First-principles data

With HSE06 on r2SCAN+rVV10 geometries, we obtain for a free-standing (100) film of 6 cation layers cut from antipolar orthorhombic (Pbca) ZrO2 (indexed on a 10.1 × 5.3 × 5.1 Å cell, with 2 × (O added as a peroxide) on each face per 27 Å² cell) (remark: not checked against measurements; the bare film is only metastable) an adsorption energy per O atom as peroxide, relative to the bare film and O2 (negative if favorable) of 0.273 eV and a shift in bulk-based ionization potential from the bare-slab value (averaged over both surfaces) of 1.83 eV.